Formula; System; Theory; Remark; Pt 4f7/2 BE (vs. EF, one-point calibration to experiment) [eV]; Pt 4f7/2 BE shift from the substrate signal [eV]
adsorbate-free Pt (111) facet; "surface Pt atom (bonded to 2 H and 9 Pt; 0.1 Å above the adsorbate-free surface's top heavy atom; one of 3 alike) beside reacted trisilylamine (split into H3NSi3 (on Pt) and 6 × H (on Pt)), coverage = 0.94/nm2"; RPBE ΔSCF on r2SCAN+rVV10 geometries; "its lab check passed, but had no case like this; other products may be lower"; 71.31; 0.25